Computed values

[DFT-r2SCAN] InGaZnO4 with an amorphous structure, Ga atom (neighbours O at 1.79, 1.85 and 1.86 Å; H at 1.61 Å; nearest metal Zn at 2.97 Å; 1.61 Å from the defect) at an O vacancy holding one H (charge +1; as H on metal; the missing O was bonded to 2 Ga and 1 Zn; nearest metals Ga at 1.8 Å, Zn at 2.0 Å, Ga at 2.8 Å, In at 2.9 Å and In at 3.4 Å) (remark: not checked against measurements; a learned potential made the glass; includes a lasting rearrangement of the glass; without the cell's charged background, about 0.2 eV higher per unit of positive charge; with the core hole its sign may differ): ΔEB(Ga 1s, initial state) with respect to the pristine-film Ga average = 0.03 eV, Ga 1s binding energy shift in the initial-state approximation, relative to the same atom without the defect = 0.39 eV